crystal, space group, method, volume per atom [Å³ per atom]
ScRh2Si, #62, DFT-PBE, 15.5
Th6ScNi3, #186, DFT (LDA), 23.5